DFT results

Al3Li (Pm-3m), randomly placed Al vacancies, 5.8 per 100 lattice sites, or 8% of the Al sites
functional: PBEsol
minimum interatomic distance r_min for Li-Li pairs: 3.55 angstrom
closest Li···Al contact: 2.72 angstrom
minimum interatomic distance r_min for Al-Al pairs: 2.72 angstrom

gaseous SbOF, name: fluorooxoantimony
functional: ωB97X-D3(BJ)
harm. freq. (mode 1/3, ascending): 249 cm⁻¹
harm. freq. (mode 2/3, ascending): 618 cm⁻¹
harm. freq. (mode 3/3, ascending): 946 cm⁻¹